{"formula": "Rb2Zn3O4", "sg": "C2/c", "xc": "HSE06", "aa component of the lattice thermal conductivity tensor at 300 K (phonon Boltzmann equation, DFT-HSE06) [W/m-K]": 2.02, "HSE06 phonon thermal conductivity in the b direction at 300 K from Boltzmann transport theory [W/m-K]": 2.06, "κL,c (300 K, BTE, HSE06) [W/m-K]": 2.98, "MFP below which phonons contribute 50% of κ_lat at 300 K (HSE06, BTE) [nm]": 27.4, "average isotopically pure lattice thermal conductivity at 300 K (BTE, HSE06) [W/m-K]": 2.39, "fraction of the scattering of heat-carrying phonons arising from four-phonon (4ph) processes in an HSE06 Boltzmann transport calculation at 300 K [%]": 7.3}